Computed values

Formula & Space group & System & Theory & Lowest q = 0 optical phonon frequency ν$_{opt}$ (minus sign if imaginary) [cm⁻¹] \\
\hline
D019 Fe3Sn & P63/mmc & +2.4% biaxial strain in the (0001) plane & r2SCAN & 83.69 \\